Calculated properties

Formula & Case & Theory & Remark & ΔE relative to the polar Pca2_1 film [meV per formula unit] \\
\hline
antipolar orthorhombic (Pbca) HfO2 with Ca on 6.25% of the cation sites and compensating vacancies on 3.12% of the O sites & clamped to the polar phase's (001) plane at 0% biaxial strain, in its own lowest orientation, one quasi-random Hf30Ca2O62 cell & r²SCAN+rVV10 & not checked against measurements & -19.1 \\
tetragonal (P42/nmc) HfO2 with La on 6.25% of the cation sites and compensating vacancies on 1.56% of the O sites & clamped to the polar phase's (111) plane at +1% biaxial strain, in its own lowest orientation, one quasi-random Hf30La2O63 cell & HSE06 on r²SCAN+rVV10 geometries & the same calculation in r2SCAN+rVV10 missed its lab check; the tetragonal cell is distorted, and is tetragonal only on average & 22.0 \\